Simulation summary

PBEsol predicts that GdFe2Si2 (I4/mmm) has a volume of 15 Å³/atom.